When Gd(C2O4)Cl·3H2O (P21/c) is calculated with r²SCAN+rVV10, the shear modulus is 17.6 GPa, the Young's modulus is 45.7 GPa, the Poisson ratio is 0.30, the density is 3.15 g/cm³, the hydrostatic bulk modulus is 33.2 GPa and the universal anisotropy index is 1.0. When InAu<sub>5</sub>Mg<sub>4</sub> (P4/mmm, No. 123) is calculated with DFT (r2SCAN), the plasma frequency is 7.41 eV, the rms Fermi velocity is 11.6 ×10⁵ m/s, the resistivity times mean free path is 10.9 ×10⁻¹⁶ Ω m², the lowest plasma frequency is 6.79 eV, the highest plasma frequency is 7.69 eV and the resistivity times mean free path along best axis is 10.2 ×10⁻¹⁶ Ω m². We ran DFT (r2SCAN) on GaHf (Cmcm, No. 63) and found that its formation energy is -0.60 eV/atom. We ran r²SCAN+rVV10 shifted to the HSE06 gap on Bi<sub>2</sub>Cs<sub>3</sub>P<sub>3</sub>S<sub>12</sub> (P2<sub>1</sub>/c, No. 14) and found that its onset of direct absorption at 1 per μm is 3.16 eV, its theoretical onset above band gap is 0.35 eV, its onset of direct absorption at 10 per μm is 3.56 eV, its direct absorption at 589 nm is 0.00 per μm and its efficiency of an ideal solar cell 0.5 μm thick by direct absorption is 2.9 %. When SrMg30CoO32 (P4/mmm) is calculated with r²SCAN+U, the electrons per atom (filled shells, Co 3d) is 7.2, the band centre from the valence band top (filled shells, Co 3d) is -2.71 eV, the electrons per atom (filled shells, O 2p) is 5.5 and the band centre from the valence band top (filled shells, O 2p) is -3.24 eV. We ran r²SCAN+rVV10 on CaLa2YTe4 (P2/m) and found that its interband ε2 (0.5 eV) is 22, its interband ε2 (0.75 eV) is 4.5, its interband ε2 (1 eV) is 2.1, its interband ε2 (1.25 eV) is 1.9, its interband ε2 (1.5 eV) is 2.5 and its interband ε2 (2 eV) is 2.6. When SnIn<sub>2</sub>ZnBa (I4mm, No. 107) is calculated with DFT (r2SCAN), the elastic constant (C11) is 70.6 GPa, the elastic constant (C12) is 30.2 GPa, the elastic constant (C13) is 28.3 GPa, the elastic constant (C33) is 80.9 GPa, the elastic constant (C44) is 28.7 GPa and the elastic constant (C66) is 27.2 GPa. We ran r²SCAN shifted to the HSE06 gap on AgK<sub>3</sub>Ge<sub>4</sub> (Pmmn, No. 59) and found that its refractive index at 589 nm (along a) is 4.02, its refractive index at 589 nm (along b) is 3.37 and its refractive index at 589 nm (along c) is 4.77.